Calculated properties

compound	symmetry	system	theory	remark	result
methylated amorphous SiO2 with 2.8 Si-CH3/nm² and 1.4 OH/nm² (model of SiOCH)	-	tris(acetylacetonato)ruthenium adsorbed on a full inhibitor layer of bis(dimethylamino)dimethylsilane (bound by SiMe2(NMe2)2 + H* → SiC4H12N* + C2H7N; 0.7 per nm²), 1.45 nm² cell, gas at 10 Pa	transition-state theory on r2SCAN+rVV10	not checked against measurements; crowded by its periodic images; one patch of a glass that a learned potential made; the slab may have a lower form; with estimated vibrations	log10 of the equilibrium fractional coverage of the molecular (non-dissociated) precursor state at 250 °C, ignoring its reactions -6.2
InGaZnO4	P2/m	Al–O complex (Al_Zn–O_i), Ga and Zn ordered in rows, charge 0, spin 1/2, about C1 symmetry, nucleus: O with 1 Al at 1.79 Å, 1 Ga at 1.82 Å and 1 O at 2.05 Å, part of the defect and with the most spin	DD-PBE0 on HSE06 geometries	this charge is never the stable one	isotropic hyperfine parameter a for ¹⁷O -61.5 MHz; anisotropic ¹⁷O hyperfine coupling constant b (A∥ = a + 2b) -87.2 MHz; ¹⁷O quadrupole coupling constant -8.42 MHz; spin density integrated over the atom's Voronoi cell 0.524 electrons
chlorinated monoclinic HfO2(-111), with 9.2 Cl per nm²	-	reaction Hf* + 4 Cl* + 3 CH4(g) → Hf vacancy + HfCl(CH3)3(g) + 3 HCl(g) at a top Hf atom (originally bonded to 4 O and 3 Cl), 1.31 nm² cell	HSE06-D3(BJ)//r2SCAN+rVV10	r2SCAN+rVV10 missed its lab check on which materials etch; includes the strain of a crowded layer; may include a rearrangement of the surface	overall reaction energy per atom removed 8.35 eV
Si(100)-(2×1), with one Cl on each dimer atom	-	etch step (*Si)GeCl3 + Cl(g) → *Si• + GeCl4(g) (Cl• breaking the last Ge-Si back bond, from the Ge side; once the site has reacted with 2 Cl2; Ge in place of the reacting Si atom), 1.18 nm² cell	rev-vdW-DF2//r2SCAN+rVV10	r2SCAN+rVV10 missed its lab check on barriers; a lower path may exist; includes the strain of a crowded layer; semilocal DFT tends to lower or remove radicals' barriers; without the halogen atom's spin-orbit coupling	transition-state energy vs. reactants at infinite separation -0.18 eV
CH3/Mo(110) with 7.1 CH3 nm⁻² preadsorbed	-	1.12 nm² cell	optB88-vdW//rev-vdW-DF2	the same calculation in rev-vdW-DF2 missed its lab check on clean surfaces	surface binding energy of the adsorbate, Eb (negative if bound) -1.83 eV; weakening of adsorption relative to the clean surface (positive if weaker) 0.74 eV
gas-phase dissociation AsEt2 → AsEt + C2H5	-	-	B2GP-PLYP-D3(BJ)//ωB97X-D3(BJ)	not checked against measurements	bond cleavage energy at 0 K 2.37 eV
bare tungsten(110)	-	MoCl5 adsorbed on a full inhibitor layer of 1-hexyne (bound by BuCCH → C6H9* + ½ H2; 5.4 per nm²), less one molecule per cell,, 1.48 nm² cell	transition-state theory on rev-vdW-DF2//r2SCAN+rVV10	not checked against measurements; the adsorbed precursor is ionized, so this holds only at about one per cell; with estimated vibrations	Arrhenius desorption activation energy of the intact molecule at 400 °C 0.85 eV; base-10 logarithm of the rate constant for desorption of the intact molecule in s⁻¹ at 250 °C 8.6; base-10 logarithm of the rate constant for desorption of the intact molecule in s⁻¹ at 400 °C 10.5; base-10 logarithm of the rate constant for desorption of the intact molecule in s⁻¹ at 550 °C 11.6
gas-phase reaction Rh(CH2CHCH2)(CO)2 → Rh(CO)2 + CH2CHCH2	-	-	a collision-limit estimate on PBE0-D3(BJ) with Lindemann falloff	not checked against measurements	log10 of the upper limit to the rate constant in s⁻¹ at 300 °C in 100 Pa of N2 -8.3
WSi2	I4/mmm	Ru on W's site	r²SCAN	-	net Bader charge of ruthenium -0.65 e; μ(Ru) 0.0 μB; Ω_rel -1.7 Å^3; d_min(Ru-Si) 2.62 Å; d_min(Ru-W) 3.18 Å
Ru(0001), with a quarter layer of O in hcp hollows (2×2)	-	reaction Ru(EtCp)2 → C14H17Ru* + H* (by C-H scission, on the surface's metal atoms; Ru(EtCp)2 = bis(ethylcyclopentadienyl)ruthenium), 1.01 nm² cell, gas at 10 Pa	transition-state theory on r2SCAN+rVV10	this method missed its lab check on sticking probabilities; crowded by its periodic images	kB T² d ln k/dT for the reaction from the adsorbed state at 250 °C 0.27 eV; log10 of the frequency factor for reaction of the adsorbed molecule in s⁻¹ at 250 °C 13.7; log10 of the first-order rate constant for reaction of the adsorbed species, in s⁻¹, at 250 °C 11.1
2H-MoS2	-	Cr substitutional on Mo (Cr_Mo)	DD-RSH-CAM	less sure for a partly filled d or f shell; this method missed its lab check	(−1/0) level relative to the valence band maximum 0.77 eV; (−1/0) level's depth below the conduction band minimum 0.69 eV
polar orthorhombic (Pca21) ZrO2 with Ca on 3.12% of the cation sites and compensating vacancies on 1.56% of the O sites	-	(001) film at -3% biaxial strain, one quasi-random Zr31CaO63 cell	r2SCAN+rVV10	-	Bader charge of Ca (average) 1.57 e; Bader charge of Zr (average) 2.68 e; Bader charge of O (average) -1.34 e
clean TiN(100) surface	-	reaction Ru(dmbd)(CO)3 → Ru(CO)3* + dmbd* (Ru(dmbd)(CO)3 = tricarbonyl(2,3-dimethylbutadiene)ruthenium) at a full inhibitor layer of aniline (bound by aniline → C6H6N* + ½ H2; 4.5 per nm²), 1.78 nm² cell, gas at 10 Pa	transition-state theory on r2SCAN+rVV10	not checked against measurements; from a constrained structure, not a true saddle; its electronic state is in doubt; the final products' energy is unknown; the inhibitors move aside, over an unknown barrier; with estimated vibrations	log10 of the net rate per site in s⁻¹ at 150 °C, ignoring competing reactions -68.9; log10 of the net rate per site in s⁻¹ at 250 °C, ignoring competing reactions -56.4; log10 of the net rate per site in s⁻¹ at 350 °C, ignoring competing reactions -47.9
bare copper(111)	-	full inhibitor layer of acetic acid (bound by AcOH → C2H3O2* + ½ H2), 1.48 nm² cell, 6.7 molecules per nm²	rev-vdW-DF2//r2SCAN+rVV10	r2SCAN+rVV10 missed its lab check on layers' densities and losses	total reaction energy of the layer divided by its number of molecules -0.56 eV; energy change on re-adsorption of the most loosely bound inhibitor molecule -0.50 eV
one Sb atom on free-standing nanoporous graphene with a F-terminated one-ring pore (6 C atoms removed, 6 rim atoms each bonded to one F)	-	-	r2SCAN+rVV10	this method missed its lab check; the highest hop lies on one face, not in the crossing	saddle-point energy for permeation relative to the free atom 1.53 eV; energy relative to bulk Sb at the transition state for passing through 4.32 eV; energy at the top of the pass-through path measured from the adatom state on the pristine monolayer 1.70 eV
the aqueous equilibrium [Zn(H2O)6]²⁺ + Br⁻ ⇌ [ZnBr(H2O)5]⁺ + H2O	-	-	ωB97M-V/SMD//B3LYP-D4 with 12 explicit outer waters plus a DLPNO-CCSD(T) correction found without them	the same calculation in ωB97M-V/SMD missed its lab check; the method's mean absolute error on like measurements is 2.3 log units	log10 K_assoc at T = 25 °C 0.5
beta-Si3N4	P63/m	Pt at an interstitial site (Pt_i), charge -1, spin 1/2, about C3h symmetry, nucleus: Si with 4 N at 1.76 to 1.78 Å, 2.58 Å from the atom with the most spin, mean of 3 alike	r2SCAN on HSE06 geometries	this charge is never the stable one	spin density integrated over the atom's Voronoi cell 0.033 electrons
amorphous In-Ga-Zn-O (In:Ga:Zn = 2:1:1)	-	O atom (bonded to 3 In and 1 Zn; 3.46 Å from the defect) at an O vacancy (charge 0; the missing O was bonded to 1 In and 2 Ga; nearest metals In at 1.5 Å, Ga at 1.7 Å, Ga at 2.8 Å, Zn at 3.2 Å and Zn at 3.3 Å)	r²SCAN	not checked against measurements; a learned potential made the glass; with the core hole its sign may differ	initial-state ΔBE(O 1s) vs. the O mean in the defect-free film 0.25 eV; initial-state ΔBE(O 1s) vs. the same atom without the defect -0.26 eV